Simulation summary

TaRhCoPt [Pmmm], +0.5% uniaxial strain along [001]; DFT (LDA); density of states N(E) averaged over approximately E_F ± 0.2 eV 0.739 states/eV per atom; average electron speed at the Fermi level 2.896 10⁵ m/s; spin polarisation near the Fermi level -1.27 %; highest spin moment of any atom 0.208 μ_B; E_strain 0.293 meV/atom; uniaxial tensile stress (negative in compression) 1.569 GPa
yttrium manganese nickel arsenide (Y₂MnNi₄As₃) [P-4m2], at the lattice parameters of Y₂MnNi₄P₃; MS1; density of states N(E) averaged over approximately E_F ± 0.2 eV 0.550 states/eV per atom; spin polarisation near the Fermi level -3.71 %; highest spin moment of any atom 3.310 μ_B